{"compound": "Al₂BGaP₄", "space_group": "P3m1, no. 156", "system": "(112̄0) facet, 7.4 Å thick", "method": "DFT (r2SCAN)", "ionization potential (IP) [eV]": 5.57}
{"compound": "palladium gold silicide Pd₂AuSi₄", "space_group": "R3̄m, no. 166", "system": "(101̄1) facet, 10.0 Å thick", "method": "DFT (LDA)", "N(E) within ~0.2 eV of EF [states/eV per atom]": 0.327}
{"compound": "barium iodide BaI₄", "space_group": "P1̄, no. 2", "system": "(100) facet, 23.0 Å thick", "method": "optB88-vdW", "remark": "doubtful: it includes the strain energy of another functional's geometry", "surface energy per unit area [J/m^2]": 0.28}
{"compound": "AsClTe", "system": "O dopant on a Cl site in a sheet, 1 in every 12 substituted", "method": "DFT-PBEsol", "remark": "doubtful", "total magnetization of the cell [Bohr magnetons]": 0.481, "maximum atom-resolved spin moment [Bohr magnetons]": 0.056}
{"compound": "lanthanum platinum arsenide La₂PtAs", "space_group": "Cmcm, no. 63", "system": "(110) facet, 8.1 Å thick", "method": "WC", "N(E) within ~0.2 eV of EF [states/eV per atom]": 0.724}
{"compound": "aluminium sulphide", "space_group": "Cmc2₁, no. 36", "method": "rVV10", "calculated energy gap [eV]": 2.56, "experimental value": "Al2S3 (wurtzite): band gap 4.1 eV (298 K)"}
{"compound": "La₅In₃ intermetallic", "space_group": "I4/mcm, no. 140", "system": "(101) facet, 5.5 Å thick", "method": "hybrid DFT (HSE06)", "remark": "doubtful: it includes the strain energy of another functional's geometry", "surface energy per unit area [J/m^2]": 0.79}
{"compound": "PuRu intermetallic", "space_group": "Pm3̄m, no. 221", "system": "(110) facet, 7.0 Å thick", "method": "DFT (LDA)", "remark": "doubtful", "calculated energy gap [eV]": 0.00}
{"compound": "Ag₂GeHgSSe₂Te", "space_group": "P1, no. 1", "method": "DFT-PBEsol", "cell length a [angstrom]": 5.950, "b lattice parameter [angstrom]": 5.938, "unit cell dimension c [angstrom]": 7.203, "density ρ [g/cc]": 6.421, "average distance from each atom to its closest neighbor [angstrom]": 2.442, "mean interatomic distance between sulfur and its 4 nearest neighbouring atoms [angstrom]": 2.472}
{"compound": "H₂SeSr₂", "space_group": "C2/m, no. 12", "method": "DFT (LDA)", "calculated energy gap [eV]": 2.07}
{"compound": "Cs2RbAlCl6", "space_group": "Fm-3m", "system": "neutral Cl interstitial, 30-atom cell, from the pure elements", "method": "r²SCAN+rVV10", "energy of formation [eV]": 0.86}
{"compound": "LaAu₆ intermetallic", "space_group": "C2/c, no. 15", "system": "(001) facet, 8.9 Å thick", "method": "hybrid DFT (HSE06)", "remark": "doubtful: it includes the strain energy of another functional's geometry", "surface energy per unit area [J/m^2]": 0.86}
{"compound": "TaCo₃ intermetallic", "space_group": "P6₃/mmc, no. 194", "system": "(0001) facet, 8.2 Å thick", "method": "hybrid DFT (HSE06)", "net magnetization [μB per atom]": 0.59}
{"compound": "CaPb intermetallic", "space_group": "P4/mmm, no. 123", "system": "(110) facet, 10.1 Å thick", "method": "SOGGA", "remark": "doubtful", "N(E) within ~0.2 eV of EF [states/eV per atom]": 0.494}
{"compound": "strontium platinum antimonide SrPt₅Sb", "space_group": "P1̄, no. 2", "system": "neutral Sr vacancy (18-fold site), 42-atom host supercell", "method": "v2-sregTM", "N(E) within ~0.4 eV of EF [states/eV per atom]": 0.624}
{"compound": "chalcopyrite copper gallium selenide", "space_group": "I4̄2d, no. 122", "system": "Cr dopant on a Cu site, 1 in every 8 substituted", "method": "hybrid DFT (HSE06)", "remark": "doubtful", "calculated maximum gap around the Fermi energy [eV]": 0.668, "experimental value": "undoped CuGaSe2 (chalcopyrite, I-42d): band gap 1.68 eV (300 K)"}